At the r2SCAN level, trigonal Y2Ag4In3 (P-3m1, no. 164) shows a ρ_calc of 8.142 g/cm³, an average nearest-neighbor distance of 2.952 Å, a unit-cell parameter a of 4.929 Å, a unit cell dimension c of 9.245 Å and an average distance from the Ag site to its first coordination shell of 3.146 Å.
According to r2SCAN, Sr2Mn4Si3Ge (Amm2) (remark: doubtful: the cells may be in different spin or electronic states, so their differences needn't come from the stated change) has a magnetization M of 1.57 Bohr magnetons per atom.